Calculated properties

* C1 Hf2 N1 (space group R3̄m), P_C, doped with 12.5% phosphorus: GGA-PBEsol a 3.253 Å, c-axis lattice parameter 15.91 Å, average distance from the impurity site to the 6 nearest atoms 2.415 Å, change in cell volume per atom 2.602 %
* R8 germanium: GGA-PBEsol a 9.862 Å, c-axis lattice parameter 5.864 Å
* Ti2CN (space group Pmmn): GGA-PBEsol a 3.004 Å, lattice constant b 4.245 Å, c-axis lattice parameter 6.022 Å
* rhombohedral graphite (carbon): rev-vdW-DF2 a 2.466 Å, c-axis lattice parameter 9.921 Å; vs measured: a = 2.46, c = 10.06 Å (graphite, rhombohedral)
* Mg1 S2 Se2 Zn3 (space group P3m1), Cu_Zn (next to 4 Se), 1 out of 12: GGA-PBEsol a 3.902 Å, c-axis lattice parameter 13.02 Å, average distance from the impurity site to the 4 nearest atoms 2.370 Å, change in cell volume per atom -0.837 %
* Ca1 Na5 P3 Sr1 (space group I4̄m2): GGA-PBE a 4.957 Å, c-axis lattice parameter 21.15 Å, volumetric mass density 2.144 g/cm3, mean nearest-neighbour distance 3.030 Å, shortest interatomic contact 2.971 Å
* magnesium orthostannate (space group Pbam): GGA-PBEsol a 5.167 Å, lattice constant b 9.826 Å, c-axis lattice parameter 3.076 Å, volumetric mass density 4.919 g/cm3, mean nearest-neighbour distance 2.035 Å, shortest interatomic contact 2.007 Å; vs measured: Mg2SnO4 (spinel, Fd-3m): density = 4.864 g/cm³ (X-ray density)
* Ni2SiO4 (space group Fd-3m), Sb substituting for Ni, 1 in 8: GGA-PBE a 8.277 Å, average distance from the impurity site to the 6 nearest atoms 2.263 Å, change in cell volume per atom 5.760 %